Computed values

amorphous InGaZnO4 (cooled at 3 K/ps), In atom (bonded to 6 O; 3.69 Å from the defect) at interstitial H (charge -1; as H on metal; nearest metals Zn at 1.7 Å, Zn at 1.9 Å, In at 2.2 Å, Ga at 2.7 Å and Ga at 3.1 Å) by HSE06 on r²SCAN geometries (remark: such values missed their lab check, which had only other elements; a learned potential made the glass; usually not the lowest form at this charge; includes a lasting rearrangement of the glass) → ¹¹⁵In NMR quadrupolar coupling parameter C_Q -156 MHz